Relaxed structures from a DFT study of interstitial O near the interface of SiO2 on the polar faces of GaN

They can include metastable forms and reference structures, such as a clean host or a free molecule. Learned potentials proposed many of the starting structures, and made any amorphous part.

A periodic cell (Ga158H12N150O147Si66, charge -1, net moment 1 μB), relaxed in HSE06:
533
Lattice="11.0371 11.4701 0 -11.9201 11.4701 0 0.483 -0.349 25.1699" pbc="T T T"
N -9.189 8.86 0.427
N 2.296 8.859 0.436
N -3.032 7.22 0.52
N -3.463 18.686 0.472
N -6.897 11.121 0.608
N 4.579 11.12 0.598
N -2.111 4.204 0.699
N 3.214 5.745 0.712
N 0.106 6.496 0.718
N -6.078 8.018 0.689
N 5.404 8.013 0.673
N -2.553 15.657 0.685
N -5.683 16.357 0.735
N 5.796 16.361 0.747
N 2.773 17.207 0.705
N -0.332 17.953 0.702
N 0.997 3.489 0.844
N -0.782 9.573 0.829
N -3.775 10.355 0.85
N 7.704 10.36 0.819
N -10.048 11.937 0.845
N 1.435 11.937 0.842
N 0.557 14.941 0.842
N -1.223 21.045 0.808
N -1.182 1.209 0.897
N -1.624 12.668 0.91
N -4.74 13.4 0.904
N 6.736 13.41 0.887
N -7.826 14.206 0.969
N 3.653 14.199 0.967
Ga -7.417 9.355 1.216
Ga 4.065 9.351 1.211
Ga -3.917 16.913 1.24
Ga 1.43 18.536 1.246
Ga -1.676 19.213 1.227
Ga -3.48 5.447 1.274
Ga 1.869 7.072 1.266
Ga -1.239 7.747 1.265
Ga -4.296 8.553 1.337
Ga 7.189 8.552 1.292
Ga -10.465 10.098 1.31
Ga 1.016 10.096 1.316
Ga -8.215 12.365 1.346
Ga -0.812 16.21 1.345
Ga -2.524 2.45 1.423
Ga 2.749 4.009 1.44
Ga -0.371 4.755 1.366
Ga 4.987 6.208 1.366
Ga -5.177 11.588 1.396
Ga 6.302 11.597 1.368
Ga 3.262 12.36 1.351
Ga -2.962 13.911 1.439
Ga 2.306 15.474 1.435
Ga 4.542 17.681 1.373
Ga 0.549 1.723 1.481
Ga -2.042 10.896 1.497
Ga 9.438 10.902 1.465
Ga 0.107 13.178 1.498
Ga -6.055 14.665 1.526
Ga 5.421 14.667 1.527
N 1.876 7.05 3.247
N -1.254 7.781 3.249
N 7.16 8.538 3.238
N -7.406 9.322 3.211
N 4.068 9.321 3.208
N -3.886 16.961 3.228
N 1.44 18.516 3.22
N -1.693 19.245 3.211
N -0.357 4.733 3.321
N -3.446 5.507 3.262
N 4.964 6.257 3.303
N -4.314 8.541 3.286
N 0.998 10.073 3.276
N 6.279 11.607 3.321
N -8.258 12.369 3.32
N 3.211 12.366 3.325
N -0.799 16.187 3.296
N 4.52 17.733 3.311
N 0.561 21.547 3.265
N 0.564 1.696 3.393
N 2.745 3.984 3.369
N -2.089 10.847 3.418
N 9.389 10.858 3.386
N -5.192 11.592 3.351
N 0.117 13.149 3.416
N -2.995 13.911 3.387
N 8.479 13.927 3.367
N -6.075 14.665 3.436
N 5.402 14.673 3.438
N 2.301 15.455 3.366
Ga 3.195 5.775 3.95
Ga 0.096 6.53 3.909
Ga -6.09 8.053 3.931
Ga 5.389 8.051 3.908
Ga 2.325 8.819 3.926
Ga -0.762 9.545 3.949
Ga 7.597 10.318 3.921
Ga 4.518 11.084 3.947
Ga -10.029 11.867 3.938
Ga -0.337 17.986 3.86
Ga -3.448 18.729 3.889
Ga 1.888 20.28 3.906
Ga -1.207 21.015 3.905
Ga -1.213 1.195 3.978
Ga 0.977 3.483 3.998
Ga -2.131 4.25 3.967
Ga -2.999 7.27 3.95
Ga -3.871 10.317 3.985
Ga -6.962 11.083 3.963
Ga 1.446 11.849 3.961
Ga -1.659 12.642 4.022
Ga -4.756 13.373 4.015
Ga 6.727 13.381 4.004
Ga -7.858 14.154 4.006
Ga 3.618 14.155 3.999
Ga 0.532 14.948 3.993
Ga -2.569 15.715 3.955
Ga -5.626 16.469 3.976
Ga 5.846 16.478 3.989
Ga 2.751 17.247 3.951
N -0.331 17.968 5.814
N -3.47 18.731 5.835
N 0.969 3.465 5.926
N -2.141 4.25 5.915
N 3.2 5.758 5.893
N 0.094 6.525 5.878
N -3.01 7.282 5.912
N -6.087 8.048 5.899
N 5.39 8.043 5.877
N 2.32 8.824 5.885
N -0.765 9.554 5.899
N -3.881 10.317 5.939
N 7.572 10.318 5.861
N -6.971 11.086 5.923
N 4.51 11.089 5.906
N 1.425 11.846 5.91
N -10.05 11.876 5.88
N 9.818 12.666 5.907
N -4.78 13.379 5.948
N 6.71 13.392 5.939
N 3.61 14.163 5.945
N 0.527 14.929 5.921
N -2.576 15.713 5.904
N -5.646 16.465 5.92
N 5.827 16.481 5.934
N 2.757 17.236 5.895
N 1.886 20.277 5.856
N -1.216 21.024 5.854
N -1.669 12.626 5.963
N -7.869 14.16 5.954
Ga 9.343 10.862 6.416
Ga -1.691 19.207 6.421
Ga -0.361 4.732 6.532
Ga 1.877 7.033 6.503
Ga -1.244 7.79 6.547
Ga 7.158 8.541 6.532
Ga 6.276 11.602 6.547
Ga 3.18 12.363 6.547
Ga -3.013 13.919 6.534
Ga 8.478 13.923 6.546
Ga -0.798 16.203 6.53
Ga 1.417 18.498 6.505
Ga 0.569 21.562 6.469
Ga 0.554 1.671 6.56
Ga 2.723 3.988 6.561
Ga -3.459 5.511 6.601
Ga 4.957 6.265 6.571
Ga -4.337 8.543 6.598
Ga -7.405 9.305 6.575
Ga 4.084 9.308 6.56
Ga 0.983 10.076 6.567
Ga -2.1 10.813 6.551
Ga -5.206 11.594 6.583
Ga -8.301 12.362 6.568
Ga 0.12 13.136 6.553
Ga -6.091 14.683 6.567
Ga 5.389 14.691 6.556
Ga 2.282 15.465 6.552
Ga -3.898 16.976 6.583
Ga 4.505 17.749 6.598
N 9.327 10.87 8.327
N -1.712 19.193 8.338
N 1.896 7.032 8.428
N 1.409 18.497 8.435
N 0.546 21.574 8.41
N 0.552 1.657 8.517
N 2.69 3.994 8.5
N -0.37 4.711 8.469
N 4.961 6.257 8.534
N -1.263 7.791 8.501
N 7.166 8.544 8.491
N -7.423 9.304 8.535
N 4.097 9.308 8.534
N 0.979 10.079 8.538
N -2.088 10.794 8.498
N -5.209 11.594 8.538
N 6.279 11.614 8.497
N -8.322 12.358 8.521
N 3.171 12.367 8.497
N 0.126 13.121 8.498
N -3.035 13.912 8.456
N 8.468 13.914 8.478
N -6.107 14.689 8.515
N 5.375 14.704 8.5
N 2.251 15.475 8.485
N -0.806 16.187 8.471
N -3.918 16.975 8.542
N -3.485 5.505 8.56
N -4.354 8.545 8.568
N 4.496 17.753 8.566
Ga -1.257 21.023 8.722
Ga 0.122 6.513 9
Ga -1.689 12.631 9.006
Ga -2.139 4.22 9.134
Ga 2.3 8.785 9.125
Ga 7.636 10.333 9.108
Ga 4.517 11.127 9.11
Ga 9.791 12.604 9.059
Ga -4.788 13.403 9.144
Ga 6.699 13.421 9.122
Ga -7.9 14.183 9.081
Ga 3.582 14.198 9.056
Ga -2.575 15.683 9.118
Ga -0.361 17.997 9.051
Ga 1.803 20.271 9.111
Ga 0.939 3.446 9.188
Ga 3.185 5.757 9.178
Ga -3.023 7.279 9.218
Ga 5.436 8.017 9.187
Ga -0.765 9.535 9.21
Ga -3.853 10.329 9.18
Ga -6.988 11.094 9.156
Ga -10.082 11.834 9.214
Ga 1.43 11.857 9.206
Ga 0.505 14.915 9.162
Ga 2.713 17.243 9.189
Ga -3.427 18.758 9.179
Ga -6.115 8.051 9.278
Ga -5.67 16.446 9.255
Ga 5.783 16.462 9.255
O -1.541 20.92 10.492
N 0.184 6.523 10.862
N -1.719 12.635 10.88
N 3.53 14.229 10.942
N 7.667 10.348 11.04
N 9.778 12.531 10.968
N -7.95 14.214 10.977
N -2.588 15.659 11.035
N -0.386 18.04 10.958
N 1.748 20.279 11.011
N -2.148 4.194 11.066
N 3.202 5.751 11.104
N 2.338 8.792 11.066
N -3.781 10.354 11.125
N -7.003 11.114 11.136
N 4.511 11.142 11.106
N -4.813 13.405 11.089
N 6.675 13.437 11.063
N 0.441 14.873 11.135
N 2.695 17.243 11.12
N 0.868 3.432 11.183
N -3.03 7.265 11.196
N 5.443 8.041 11.206
N -10.055 11.842 11.248
N 1.467 11.864 11.24
N -3.432 18.765 11.167
N -6.141 8.101 11.306
N -0.713 9.482 11.265
N -5.692 16.422 11.273
N 5.737 16.437 11.268
Ga 4.089 9.33 11.45
Ga -0.405 4.84 11.599
Ga 9.502 10.727 11.614
Ga -8.249 12.475 11.646
Ga -0.841 16.258 11.634
Ga -1.623 19.351 11.612
Ga -1.178 7.59 11.673
Ga -7.596 9.365 11.708
Ga -1.972 10.901 11.662
Ga -5.181 11.611 11.709
Ga 6.345 11.633 11.653
Ga 3.27 12.511 11.681
Ga -0.026 13.039 11.678
Ga -3.015 13.881 11.66
Ga 8.481 13.852 11.669
Ga 5.261 14.591 11.732
Ga 0.422 1.597 11.794
Ga 2.679 3.984 11.795
Ga -3.487 5.431 11.807
Ga 1.863 6.995 11.767
Ga -6.205 14.58 11.764
Ga 2.22 15.453 11.779
Ga -3.864 16.936 11.775
Ga 1.34 18.496 11.782
Ga 4.901 6.253 11.943
Ga -4.298 8.616 11.902
Ga 7.223 8.624 11.854
Ga 1.085 10.038 11.916
Ga 4.403 17.744 11.968
Ga -10.388 10.055 12.079
N -1.152 20.992 12.632
O -0.867 6.074 13.053
O -0.84 11.869 13.142
O 4.461 13.599 13.222
H 2.666 3.905 13.327
H 1.659 6.97 13.286
O -6.924 13.604 13.263
H 2.216 15.347 13.307
H 1.254 18.593 13.315
O -0.077 0.917 13.436
O -9.011 9.843 13.363
O 6.324 11.497 13.421
O -2.841 13.531 13.435
O -0.823 16.788 13.361
O -5.227 11.343 13.467
O 8.631 13.648 13.45
O -3.491 16.801 13.522
O -3.264 5.286 13.597
O 7.403 9.064 13.617
O 1.628 9.829 13.634
O -4.082 8.953 13.688
O 4.817 6.382 13.768
O 4.361 17.787 13.803
Si -1.972 12.436 14.225
Si -1.854 5.62 14.276
Si 7.22 10.516 14.317
Si 9.567 12.617 14.259
Si -2.099 16.842 14.316
Si -4.309 10.4 14.38
O 8.72 11.216 14.495
O -2.842 11.115 14.61
Si 4.526 13.946 14.826
O 3.176 8.046 14.943
Si -6.824 13.949 14.857
O -5.704 15.138 14.944
Si -8.752 9.537 14.96
Si 2.471 9.496 14.953
O 3.691 10.573 15.006
O 5.634 15.141 14.97
O -1.219 4.38 15.066
Si 3.981 6.658 15.119
O -8.109 8.086 15.089
O -7.71 10.707 15.25
Si 3.567 18.079 15.172
O -2.087 18.204 15.238
O 2.872 5.474 15.33
O -1.876 6.9 15.277
O 3.057 14.417 15.319
O 2.369 16.979 15.344
O -8.291 14.407 15.373
O -1.993 15.615 15.351
O -1.246 13.092 15.51
O -1.026 1.803 15.674
O 6.309 10.416 15.677
O 1.057 3.477 15.761
O -5.131 10.358 15.783
O 4.972 12.712 15.753
O -6.316 12.767 15.835
O 0.517 15.011 15.786
Si 2.045 15.513 15.946
Si -0.527 3.296 16.041
Si 2.573 4.013 15.954
Si 4.872 11.11 15.978
O 1.049 21.096 15.995
O -4.059 5.84 16.101
Si -6.471 11.187 16.14
Si -1.015 14.594 16.095
O -4.367 17.25 16.063
Si 6.408 15.773 16.243
O 1.55 9.588 16.272
Si -4.994 15.749 16.262
Si -3.194 18.353 16.396
O 4.88 6.774 16.507
Si -2.921 6.958 16.496
O -6.601 6.655 16.574
O 8.365 8.466 16.589
O 7.575 14.785 16.743
O -3.25 8.529 16.782
O -1.333 21.382 16.845
O -0.948 9.879 16.935
O -3.981 14.67 16.909
O -6.185 15.934 17.35
O 5.315 15.856 17.442
Si 0.179 21.088 17.359
O 2.738 4.133 17.535
Si 0.551 9.591 17.514
Si 9.117 9.617 17.458
O 4.408 10.798 17.499
O 2.287 15.595 17.52
O -1.031 3.491 17.588
Si -2.41 9.653 17.607
O -6.899 10.859 17.652
O 8.196 10.934 17.671
O -1.481 14.631 17.663
Si 5.381 5.966 17.843
O -2.296 6.447 17.9
O -3.294 10.99 17.869
Si 4.925 17.355 17.93
O -2.653 17.921 17.864
Si -2.564 3.23 18.098
Si -3.021 14.629 18.218
O 0.258 19.668 18.174
O 0.599 8.168 18.315
O -10.357 10.795 18.382
O 1.006 10.787 18.525
O 6.72 6.475 18.654
O -4.799 6.433 18.755
O 8.255 13.277 18.813
Si 2.872 4.897 18.925
O 4.173 5.869 18.913
Si 2.38 16.344 18.923
Si 4.56 11.289 19.033
Si 7.683 11.779 18.974
O 3.703 17.283 18.976
Si -3.674 17.477 19.047
O -2.472 20.615 18.977
Si -3.266 5.963 19.11
O -2.02 9.172 19.108
O -3.259 13.299 19.087
O -3.072 4.354 19.164
O 1.576 5.818 19.214
Si -6.866 11.313 19.191
Si -3.785 11.788 19.216
O 6.096 11.757 19.177
O -3.452 15.873 19.175
O 1.093 17.294 19.161
O 3.652 12.615 19.288
O -7.784 12.637 19.361
O -5.357 11.773 19.468
Si 0.632 18.804 19.509
Si 1.077 7.302 19.605
Si -10.595 11.343 19.903
O 3.042 3.689 19.967
O 4.143 10.036 20.009
Si 0.864 11.341 20.043
O 2.526 15.13 19.955
O 1.73 1.424 20.143
O -7.337 10.03 20.082
O 2.335 8.079 20.249
O 1.282 12.889 20.232
O 1.891 19.539 20.202
Si 9.555 10.1 20.287
O 8.277 11.074 20.314
O 10.818 11.099 20.27
Si -8.717 13.593 20.283
Si 2.765 13.572 20.264
O -3.25 18.174 20.432
O -2.785 6.63 20.492
Si -1.901 10.075 20.452
O -3.179 11.042 20.524
O -0.651 11.085 20.506
O -0.62 18.648 20.554
O -0.15 7.084 20.669
Si -8.555 9.38 20.937
Si 2.969 9.395 20.944
O -9.719 10.5 20.965
O 1.82 10.521 21.044
Si -1.6 7.334 21.337
Si -2.058 18.879 21.261
O -2.279 20.473 21.455
O -1.805 8.923 21.558
O -7.998 13.666 21.723
O 3.562 13.673 21.66
O -6.576 11.522 22.36
O 4.906 11.512 22.352
O -8.245 8.931 22.471
O 3.284 8.94 22.481
Si -7.099 12.952 22.834
Si 4.397 12.952 22.814
O -2.216 18.256 22.782
O -1.776 6.74 22.864
O -5.748 8.96 23.413
O 5.756 8.958 23.408
O 4.931 4.495 23.494
O 1.153 7.644 23.502
O 4.49 15.956 23.493
O -0.863 16.066 23.534
O 1.896 16.519 23.547
O 0.681 19.116 23.507
O -1.702 2.247 23.613
O -3.113 4.427 23.635
O -0.403 4.585 23.551
O 2.335 5.048 23.56
O 6.995 6.578 23.629
O -5.889 13.72 23.593
O -2.138 13.704 23.603
O 5.602 13.715 23.59
O -3.555 15.891 23.619
O 1.119 1.194 23.735
O -4.494 6.572 23.656
O 0.668 12.649 23.737
O 4.283 6.917 23.797
O -3.153 8.638 23.818
Si 2.309 8.704 23.777
O 8.347 8.651 23.782
Ga -5.881 10.697 23.793
O -1.58 10.656 23.846
Ga 5.6 10.693 23.785
O 9.907 10.674 23.827
O -4.139 11.222 23.823
O 7.341 11.23 23.797
O 3.843 18.383 23.801
Si 1.839 20.175 23.779
Ga 0.77 5.901 23.93
Si -2.94 7.055 23.947
O -9.845 10.205 23.858
O 1.657 10.2 23.864
O 3.244 12.521 23.942
Ga 0.328 17.363 23.916
Si -3.367 18.536 23.893
Si -1.687 3.782 24.048
O -8.223 12.496 23.977
Si -2.132 15.24 24.033
Ga -5.315 15.482 23.96
Ga 6.165 15.481 23.968
Ga -0.628 0.912 24.096
Si 3.781 5.391 24.086
Si -5.737 7.56 24.089
Si 5.748 7.555 24.075
Ga -1.076 12.366 24.107
Si 3.343 16.856 24.081
Si 8.443 10.178 24.223
Si -3.043 10.166 24.255
Si -9.617 11.748 24.261
Si 1.868 11.749 24.254
H 1.492 3.097 24.992
H -0.359 9.345 24.985
H 7.181 13.033 25.033
H 1.056 14.529 24.992
H -0.79 20.821 24.963
H -4.29 13.014 25.051
H -7.26 13.883 25.127
H 4.218 13.87 25.124
